extra Co atom in amorphous phosphosilicate with eight Si per P, net charge +1, mean of per-cell minimum-energy sites / r2SCAN (remark: this method missed its lab check; the glass is a bond-switching model) / distance from Co to its nearest atom: 1.96 Å
AlN (space group P6_3mc, No. 186), Co substituting for Al at an a-type threading edge dislocation (TED), Burgers vector 1/3⟨11-20⟩, line along [0001], glide plane (1-100), core structure: 4 ring, one defect per 10.0 Å of line / r2SCAN / distance from Co to its nearest atom (at the core, charge -1): 2.00 Å / Löwdin charge of Co (at the core, charge -1): 1.22 e / Hirshfeld moment of Co (at the core, charge -1): 2.51 μB / distance of its best site from the core's centre (charge -1): 2.3 Å / excess Voronoi volume of its best site in the clean core (charge -1): 11.4 %
Si (space group Fd-3m, No. 227), cobalt replacing silicon at the Shockley partial of 30° character, Burgers vector 1/6⟨112⟩, line along ⟨110⟩, glide plane (111), core structure: glide set, with its core atoms paired along the line, one defect per 15.4 Å of line / r2SCAN / distance from Co to its nearest atom (at the core, charge -1): 2.28 Å / Löwdin charge of Co (at the core, charge -1): 0.62 e / Hirshfeld moment of Co (at the core, charge -1): 1.51 μB / distance of its best site from the core's centre (charge -1): 1.8 Å / excess Voronoi volume of its best site in the clean core (charge -1): 8.3 %
interstitial Co in amorphous Nb2O5, net charge +1, mean of per-cell minimum-energy sites / r2SCAN (remark: this method missed its lab check; a learned potential made the glass; an electronic state is unsure) / distance from Co to its nearest atom: 1.96 Å
interstitial Co in amorphous La2O3, net charge 0, mean of per-cell minimum-energy sites / r2SCAN (remark: this method missed its lab check; a learned potential made the glass; charge or spin leaves the guest in some cells) / distance from Co to its nearest atom: 1.80 Å